Crystal  Space group  System  Method  Remark  Result
LaAuIn  P-62m, hexagonal  after r2SCAN structural relaxation  r²SCAN with spin–orbit coupling + Boltzmann transport with a constant mean free path  the same calculation in r2SCAN missed its lab check; so anisotropic that a polycrystal's value can lie far from the mean  ordinary Hall effect (OHE) coefficient in a weak a-axis magnetic field at 295 K (negative for electrons) 3.88 ×10⁻¹⁰ m³/C; low-field ordinary RH (295 K, H ∥ c) 14.7 ×10⁻¹⁰ m³/C; direction-averaged ordinary low-field Hall coefficient RH at 295 K (negative for electrons) 7.47 ×10⁻¹⁰ m³/C
clean (111) surface of aluminum  -  Cl atom (bonded to B, and to Al of the surface; one of 2 alike) of intact adsorbed BCl3, adsorbed at an areal density of 0.91/nm²  RPBE ΔSCF on r²SCAN+rVV10 geometries  its lab check passed, but had no case like this  Cl 2p3/2 binding energy (referenced to the Fermi level, calibrated to one measured line) 199.42 eV